DFT results

Compound & Symmetry & System & Method & Remark & Result \\
\hline
zircon ScVO$_4$ & - & scandium interstitial, growth conditions giving the lowest defect formation energy & r²SCAN with HSE06 band edges & further charges may be stable & defect formation energy ΔH$_D$,q (q = +1, E$_F$ = E$_V$) 0.64 eV \\
Ba$_5$Pt$_2$O$_9$ & P321 & antisite barium on the platinum sublattice, Wyckoff 2d, x = 1/3, y = 2/3, z = 0.9, chemical potentials most favourable to this defect & r²SCAN with HSE06 band edges & - & defect formation energy ΔH$_D$,q (q = -1, E$_F$ = E$_V$) 4.77 eV; defect formation energy ΔH$_D$,q (q = -2, E$_F$ = E$_V$) 5.93 eV \\
BaSc$_2$Si$_3$O$_{10}$ & P2$_1$/m & substitutional lanthanum impurity at the barium site, growth conditions giving the lowest defect formation energy & r²SCAN with HSE06 band edges & - & defect formation energy ΔH$_D$,q (q = +1, E$_F$ = E$_V$) -3.63 eV; defect formation energy ΔH$_D$,q (q = 0, E$_F$ = E$_V$) 1.89 eV; defect formation energy ΔH$_D$,q (q = -1, E$_F$ = E$_V$) 7.85 eV \\
LiMg$_4$Os$_2$H$_{13}$ & P6$_3$/mmc & osmium interstitial, atomic chemical potentials pinned by the products of host decomposition & r²SCAN with HSE06 band edges & further charges may be stable & defect formation energy ΔH$_D$,q (q = -3, E$_F$ = E$_V$) 13.06 eV; defect formation energy ΔH$_D$,q (q = -4, E$_F$ = E$_V$) 16.03 eV \\
PbAs$_2$O$_6$ & P$\bar{3}$1m & substitutional manganese impurity at the arsenic site, growth conditions giving the lowest defect formation energy & r²SCAN with HSE06 band edges & further charges may be stable & defect formation energy ΔH$_D$,q (q = 0, E$_F$ = E$_V$) 1.30 eV \\
Ba$_4$Zr$_3$O$_{10}$ & I4/mmm & substitutional lanthanum impurity at the barium site, 4e site, x = 0, y = 0, z = 0.3, in the growth limit that most favours the defect & r²SCAN with HSE06 band edges & further charges may be stable & defect formation energy ΔH$_D$,q (q = +1, E$_F$ = E$_V$) -3.55 eV; defect formation energy ΔH$_D$,q (q = 0, E$_F$ = E$_V$) 1.13 eV \\
YOF & P2$_1$/c & antisite fluorine on the oxygen sublattice, growth conditions giving the lowest defect formation energy & r²SCAN with HSE06 band edges & - & defect formation energy ΔH$_D$,q (q = +1, E$_F$ = E$_V$) -4.57 eV; defect formation energy ΔH$_D$,q (q = -1, E$_F$ = E$_V$) 6.53 eV \\
BaSbO2Cl & Cmcm & Cl on O's site, in the growth that favours it most & r²SCAN with HSE06 band edges & - & defect formation energy ΔH$_D$,q (q = +1, E$_F$ = E$_V$) 0.24 eV \\
tetragonal scheelite BiVO$_4$ & I4$_1$/a & oxygen interstitial, growth conditions giving the lowest defect formation energy & r²SCAN with HSE06 band edges & further charges may be stable & defect formation energy ΔH$_D$,q (q = +2, E$_F$ = E$_V$) 0.96 eV; defect formation energy ΔH$_D$,q (q = -1, E$_F$ = E$_V$) 4.69 eV \\
AgNb(PO$_4$)$_2$ & C2/m & substitutional tungsten impurity at the niobium site, growth conditions giving the lowest defect formation energy & r²SCAN with HSE06 band edges & - & defect formation energy ΔH$_D$,q (q = +1, E$_F$ = E$_V$) -1.03 eV; defect formation energy ΔH$_D$,q (q = 0, E$_F$ = E$_V$) 0.87 eV; defect formation energy ΔH$_D$,q (q = -1, E$_F$ = E$_V$) 3.71 eV \\
monoclinic Ba$_2$TiO$_4$ & - & substitutional nitrogen impurity at the oxygen site, 4e site, x = 0.28, y = 0.01, z = 0.57, in the growth limit that most favours the defect & r²SCAN with HSE06 band edges & further charges may be stable & defect formation energy ΔH$_D$,q (q = +1, E$_F$ = E$_V$) -0.36 eV \\
Al2AsP & P-4m2 & interstitial P, in the growth that favours it most & r²SCAN with HSE06 band edges & further charges may be stable & defect formation energy ΔH$_D$,q (q = +3, E$_F$ = E$_V$) 2.11 eV; defect formation energy ΔH$_D$,q (q = +2, E$_F$ = E$_V$) 2.36 eV \\
Sr$_4$AlNbO$_8$ & P2$_1$/c & substitutional titanium impurity at the niobium site, growth conditions giving the lowest defect formation energy & r²SCAN with HSE06 band edges & - & defect formation energy ΔH$_D$,q (q = 0, E$_F$ = E$_V$) 1.31 eV; defect formation energy ΔH$_D$,q (q = -1, E$_F$ = E$_V$) 2.16 eV \\
double perovskite Sr$_2$SmSbO$_6$ & - & antisite antimony on the samarium sublattice, growth conditions giving the lowest defect formation energy & r²SCAN with HSE06 band edges & further charges may be stable & defect formation energy ΔH$_D$,q (q = 0, E$_F$ = E$_V$) 1.24 eV \\
LaYZn2As2O2 & P4mm, tetragonal & N incorporated on the O sublattice (N(O)), at the defect's most favorable μ limit & r²SCAN with HSE06 band edges & - & defect formation energy ΔH$_D$,q (q = -1, E$_F$ = E$_V$) 1.37 eV \\
Y$_2$OS$_2$ & P2$_1$/c & sulfur interstitial, growth conditions giving the lowest defect formation energy & r²SCAN with HSE06 band edges & further charges may be stable & defect formation energy ΔH$_D$,q (q = +2, E$_F$ = E$_V$) 0.31 eV \\